Calculated properties

At the r2SCAN meta-GGA level, Y<sub>4</sub>Mg<sub>3</sub>Rh<sub>2</sub> in P2/m shows a volume-specific absorption cross-section σ<sub>abs</sub>/V of a small sphere in H₂O (400–700 nm) of 23 μm²/μm³ and a volume-specific absorption cross-section σ<sub>abs</sub>/V of a small sphere in H₂O (700–1350 nm) of 6.1 μm²/μm³. At the r2SCAN meta-GGA level, Y<sub>4</sub>P<sub>3</sub>Se in I4/mmm shows a volume-specific absorption cross-section σ<sub>abs</sub>/V of a small sphere in H₂O (400–700 nm) of 9.8 μm²/μm³ and a volume-specific absorption cross-section σ<sub>abs</sub>/V of a small sphere in H₂O (700–1350 nm) of 15 μm²/μm³.